We ran DD-PBE0 on HSE06 geometries on a Ga vacancy adjacent to an O dopant on a N site in alpha-gallium nitride (charge +1, spin 3/2, about Cs symmetry, nucleus: Ga with 4 N at 1.93 to 1.94 Å, 1.93 Å from the atom with the most spin, mean of 2 alike, the lower in isotropic coupling's size of 2 such) (remark: a state with opposed spins is lower; the ground state is unsure; the isotropic part lacks core polarization) and found that its A_iso(⁶⁹Ga) is -34.1 MHz and its axial hyperfine coupling constant b of ⁶⁹Ga (with A∥ = a + 2b) is -0.41 MHz.